With DFT (LDA), we obtain for manganese silver zinc nitride (Mn6AgZnN2) (P4/mmm) (+1% [110] uniaxial strain) a density of states within about 0.2 eV of the Fermi level of 1.010 states/eV per atom, a spin polarisation near the Fermi level of -15.02 %, a largest spin moment on one atom of 2.662 μB, an energy relative to the unstrained cell of 0.985 meV/atom and a uniaxial stress, positive in tension of 3.056 GPa.

Calculations on 3C-SiC (F-43m) with DFT (LDA) yield a calculated band gap of 1.3 eV. Measurements on it find a band gap of 2.3 eV (β (cubic, 3C)).

Calculations on Ga4PAsSb2 (Cm) with DFT-PBE yield a formation energy of -0.2 eV/atom.

With rev-vdW-DF2, we obtain for β-Pb3P2O8 (R-3m) (biaxially strained by +3% in the (11-20) plane) a strain normal to the (11-20) plane of -2.470 %.

Calculations on Sc2AgSiN4 (P-6m2) with DFT-PBEsol (remark: doubtful) yield a density of states within about 0.2 eV of the Fermi level of 0.166 states/eV per atom.

With DFT-PBE, we obtain for Zn4SiGe3N8 (P1) a hole mass (harmonic mean over directions) of 1.171 m_e.

Calculations on strontium indium arsenide (SrIn2As2) (P63/mmc) (-3.6% [11-20] uniaxial strain) with DFT-r2SCAN yield a calculated smallest direct gap of 0.261 eV.

Calculations on molybdenum tungsten nitride (MoWN2) (P4/mmm) with DFT-PBE yield a volume of 10 Å³/atom.

With DFT-PBEsol, we obtain for TiTaSiGe (Pmmm) (biaxially strained by -3% in the (001) plane) a lattice constant a of 3.464 Å, a lattice constant b of 4.468 Å, a lattice constant c of 7.788 Å, a density of 9.078 g/cm³, a mean distance to the nearest neighbour of 2.586 Å and a shortest distance from Si to its first shell of neighbours of 2.574 Å.

Calculations on NbPCl (P3m1) with TPSS (remark: doubtful: it includes the strain energy of another functional's geometry) yield a formation energy of -0.5 eV/atom.

Calculations on ReO3-type WO3 (-3% [110] uniaxial strain) with MACE-MPA-0 (machine-learned potential) (remark: without LO-TO splitting) yield a highest zone-center phonon of 626 cm-1.

Calculations on nickel silicide (Ni2Si) (P-62m) (at 5 GPa) with DFT-PBEsol yield a lattice constant a of 6.356 Å, a lattice constant c of 2.684 Å, a density of 7.716 g/cm³, a mean distance to the nearest neighbour of 2.307 Å and a mean distance from the Ni site to its first shell of neighbours of 2.422 Å. Measurements on Ni2Si (orthorhombic, Pnma) at ambient pressure find a density of 7.23 g/cm³.